| crystal | system | functional | remark | result |
|---|---|---|---|---|
| the gas-phase reaction Si(CH3)3(OC(CF3)(CHC(CF3)(O))) → Si(CH2)(CH3)(OC(CF3)(CHC(CF3)(O))) + CH4 | - | ωB97M-V//PBE0-D3(BJ) | this method missed its lab check on main-group barriers | enthalpy of activation at 298 K for a single step 347.1 kJ mol⁻¹ |
| the gas-phase ligand exchange TiCl4 + SiH(CH3)3 → TiHCl3 + SiCl(CH3)3 | - | PBE0-D3(BJ)//ωB97X-D3(BJ) | not checked against measurements | ΔH‡ (298 K, singlet path, vs. separated reactants) 88.6 kJ mol⁻¹ |
| gas-phase reaction Sc(vinyl)3 → ScH(vinyl)2 + C2H2 | - | ωB97M-V//PBE0-D3(BJ) | not checked against measurements; the saddle lies below the separated products | ΔH‡ (298 K), one step 148.7 kJ mol⁻¹; Gibbs free energy of activation at 298 K and 1 bar (one step) 150 kJ mol⁻¹; Gibbs free energy of activation at 500 K and 1 bar (one step) 150 kJ mol⁻¹; Gibbs free energy of activation at 700 K and 1 bar (one step) 150 kJ mol⁻¹ |
| the gas-phase protolysis Ir(MeCp)(chd) + HCOOH → Ir(HCOO)(chd) + MeCpH | MeCpH: 1-methylcyclopentadiene, chd: 1,3-cyclohexadiene | PBE0-D3(BJ)//ωB97X-D3(BJ) | the same calculation in ωB97M-V missed its lab check on activation energies; the saddle lies below the separated products | ΔH‡ (298 K, singlet path, vs. separated reactants) 125.4 kJ mol⁻¹ |
| gas-phase reaction Te(NMe2)2 + H2O → Te(NMe2)(OH) + HNMe2 | - | PBE0-D3(BJ) | not checked against measurements; the barrier from the reactants' complex may be much higher | one-step activation enthalpy at 298 K relative to the separated reactants 26.4 kJ mol⁻¹; ΔS_act at 298 K, 1 bar (one step, reactants at infinite separation) -149 J/(mol K) |
| protonolysis reaction TaBr5(g) + HI(g) → TaBr4I(g) + HBr(g) | - | ωB97M-V//ωB97X-D3(BJ) | this method missed its lab check on activation energies | ΔH‡ (298 K, singlet path, vs. separated reactants) 26.0 kJ mol⁻¹ |
| gas-phase reaction SiPh(OMe)3 + H2O → SiPh(OH)(OMe)2 + MeOH | - | r²SCAN-D4//PBE0-D3(BJ) | not checked against measurements; the barrier from the reactants' complex may be much higher | one-step activation enthalpy at 298 K relative to the separated reactants 82.2 kJ mol⁻¹ |
| gas-phase silylation MoO2(acac)2 + Si2H6 → MoO2(SiH3)(acac) + SiH3OC(CH3)(CHC(CH3)(O)) | acac: acetylacetonate | ωB97M-V//ωB97X-D3(BJ) | not checked against measurements; part of the path wasn't followed, so the barrier may be higher | ΔH‡ (298 K, singlet path, vs. separated reactants) 162.2 kJ mol⁻¹ |
| gas-phase reaction InMe2(dmp) + H2O → InMe(OH)(dmp) + CH4 | dmp: 3-dimethylaminopropyl | r²SCAN-D4//PBE0-D3(BJ) | not checked against measurements; the barrier from the reactants' complex may be much higher | one-step activation enthalpy at 298 K relative to the separated reactants 44.4 kJ mol⁻¹ |
| gas-phase reaction Sr(OiPr)2 → Sr(OH)(OiPr) + propene | - | ωB97M(2)//PBE0-D3(BJ) | not checked against measurements | ΔH‡ (298 K), one step 258.1 kJ mol⁻¹ |
| gas-phase reaction HF + Si(NH2)4 → NH3 + SiF(NH2)3 | second reactant: a molecular model of an amino group; surface modeled: silicon nitride | ωB97M-V//ωB97X-D3(BJ) | not checked against measurements; part of the path wasn't followed, so the barrier may be higher | ΔH‡ (298 K, singlet path, vs. separated reactants) -1.1 kJ mol⁻¹ |
| gas-phase protolysis Ni(CH2CHCH2)Cp + CH3OH → Ni(CH3O)Cp + CH3CHCH2 | - | PBE0-D3(BJ)//ωB97X-D3(BJ) | the same calculation in ωB97M-V missed its lab check on activation energies | enthalpy of activation at 298 K (triplet pathway, from separated reactants) 47.4 kJ mol⁻¹ |
| gas-phase ligand exchange SiCl4 + SiH2Cl2 → SiHCl3 + SiHCl3 | - | ωB97M-V//ωB97X-D3(BJ) | not checked against measurements | ΔH‡ (298 K, singlet path, vs. separated reactants) 183.8 kJ mol⁻¹ |
| gas-phase abstraction Ir(EtCp)(chd) + H → Ir(cyclo[CH2CHCHCHCHCH])(EtCp) + H2 | chd: 1,3-cyclohexadiene | r²SCAN-D4//ωB97X-D3(BJ) | the same calculation in ωB97M-V missed its lab check on activation energies | activation enthalpy at 298 K relative to the separated reactants on the doublet surface -14.7 kJ mol⁻¹ |
| gas-phase reaction TiCl3(NMe2) → TiHCl3 + MeN=CH2 | - | CCSD(T)//PBE0-D3(BJ) | not checked against measurements; the saddle lies below the separated products | ΔH‡ (298 K), one step 215.3 kJ mol⁻¹ |
| gas-phase reaction WCl5 + cyclo[OSiH2OSiH2] → W(OSiH2OSiH2Cl)Cl4 | second reactant: a molecular model of a siloxane ring of two Si; surface modeled: silica | r²SCAN-D4//ωB97X-D3(BJ) | not checked against measurements; strong spin-orbit coupling is left out | activation enthalpy at 298 K relative to the separated reactants on the doublet surface -51.3 kJ mol⁻¹ |
| the gas-phase protolysis SiHCl3 + H2O2 → SiHCl2OOH + HCl | - | PW6B95-D3(BJ)//ωB97X-D3(BJ) | the same calculation in ωB97M-V missed its lab check on activation energies | ΔH‡ (298 K, singlet path, vs. separated reactants) 79.9 kJ mol⁻¹ |
| gas-phase reaction SiH3(NMe2) + H2O → SiH3(OH) + HNMe2 | - | ωB97M-V//PBE0-D3(BJ) | not checked against measurements; the barrier from the reactants' complex may be much higher | one-step activation enthalpy at 298 K relative to the separated reactants 62.1 kJ mol⁻¹; ΔG^‡ at 298 K, 1 bar for one step, referenced to isolated reactants 109 kJ mol⁻¹; ΔG^‡ at 500 K, 1 bar for one step, referenced to isolated reactants 142 kJ mol⁻¹; ΔG^‡ at 700 K, 1 bar for one step, referenced to isolated reactants 174 kJ mol⁻¹ |
| the gas-phase reaction SiH3Cl → SiHCl + H2 | - | r²SCAN+rVV10//PBE0-D3(BJ) | the same calculation in ωB97M-V missed its lab check on main-group barriers | enthalpy of activation at 298 K for a single step 244.2 kJ mol⁻¹ |
| gas-phase reaction BH2N(CH3)2 → BN(CH3)2 + H2 | - | r²SCAN-D4//PBE0-D3(BJ) | the same calculation in ωB97M-V missed its lab check on main-group barriers | enthalpy of activation at 298 K for a single step 367.2 kJ mol⁻¹ |
| the gas-phase reaction GeH3(NEt2) → GeH4 + EtN=CHMe | - | ωB97M(2)//PBE0-D3(BJ) | not checked against measurements | ΔH‡ (298 K), one step 316.7 kJ mol⁻¹ |
| vapor-phase ligand metathesis of SiH2I2 with AlCl3 giving SiHClI2 and AlHCl2 | - | PW6B95-D3(BJ)//ωB97X-D3(BJ) | not checked against measurements; the saddle lies below the separated products | ΔH‡ (298 K, singlet path, vs. separated reactants) 51.0 kJ mol⁻¹ |
| gas-phase silylation Mo(CH2CHCH2)Cp(CO)2 + Si2H6 → Mo(SiH3)Cp(CO)2 + SiH3CH2CHCH2 | - | PBE0-D3(BJ)//ωB97X-D3(BJ) | not checked against measurements | ΔH‡ (298 K, singlet path, vs. separated reactants) 177.8 kJ mol⁻¹ |
| gas-phase reaction BH2(NEtMe) → BH2(NHMe) + C2H4 | - | PBE0-D3(BJ) | not checked against measurements | ΔH‡ (298 K), one step 356.0 kJ mol⁻¹; single-step entropy of activation, ΔS‡, at 298 K and 1 bar 13 J/(mol K) |